Crystal, System, Method, Remark, Defect charge transition energy (+2/+1) above the valence band edge of orthorhombic HfO2 [eV], Defect charge transition energy (+1/0) above the valence band edge of orthorhombic HfO2 [eV], Defect charge transition energy (0/-1) above the valence band edge of orthorhombic HfO2 [eV]
V_O + Cl near the interface of o-HfO2(100) on amorphous SiO2, 0.3 Å into the orthorhombic HfO2 from interface 1, r2SCAN, one site in one model; a metastable level in HSE06; includes a wider rearrangement of the stack; the same calculation in HSE06 missed its lab check, 0.12, 4.22, 2.83